Simulation summary

With transition-state theory on optB88-vdW//r2SCAN+rVV10 (no better than guessing on published processes), we obtain for the initial uptake of pentakis(dimethylamido)tantalum after the inhibitor aniline (100 Pa; a full layer wherever it stays) on pristine Ru(0001) compared to a-SiO$_{2}$ with a surface OH density of 4.1 per nm² (P$_{prec}$ = 10 Pa) (remark: r2SCAN+rVV10 missed its lab check on sticking probabilities; first steps on ideal surfaces, not a film's selectivity; one patch of a glass that a learned potential made; the slab has a lower form; this approach missed its lab check on selectivity; uptake on Ru(0001) may be too high) a log10 of the uptake rate on Ru(0001) over that on SiO2 (150 °C) of -4.0, a log10 of the uptake rate on Ru(0001) over that on SiO2 (250 °C) of -5.2 and a log10 of the uptake rate on Ru(0001) over that on SiO2 (350 °C) of -5.9.